RuCp2 adsorbed on Ru(0001) precovered with 10.1 O per nm², 1.59 nm² cell
functional: rev-vdW-DF2
remark: this method missed its lab check on clean surfaces; includes a transfer of charge that depends on the cell, and is probably overstated; it binds differently on the clean surface
ΔE_ads relative to the clean surface (positive = weaker adsorption): 0.29 eV

IrH(PF3)4 on P-precovered Ir(111) (5.0 P/nm²), slab cell with a surface area of 1.61 nm²
functional: RPBE//rev-vdW-DF2
remark: the same calculation in rev-vdW-DF2 missed its lab check on clean surfaces; an adsorbed state may be short-lived
ΔE_ads relative to the clean surface (positive = weaker adsorption): -0.08 eV

hydrogen adatom on carbon-precovered molybdenum (110) (9.1 × 10¹⁴ C atoms/cm²), slab cell with a surface area of 1.75 nm²
functional: rev-vdW-DF2
remark: this method missed its lab check on clean surfaces; the surface itself rearranges; the layer rearranges into a lower form than its reference; may include a further rebuilding of the surface; the clean surface's cell may differ in width
ΔE_ads relative to the clean surface (positive = weaker adsorption): -0.56 eV

Si2H6 coadsorbed with a pre-existing acetylacetonate adlayer (1.9 acac per nm²) on a Ni/Si-terminated NiSi(111) slab, 1.54 nm² cell, acac: acetylacetonate
functional: rev-vdW-DF2
remark: this method missed its lab check on clean surfaces; an adsorbed state may be short-lived; the clean surface's cell may differ in width; it binds differently on the clean surface
ΔE_ads relative to the clean surface (positive = weaker adsorption): 0.00 eV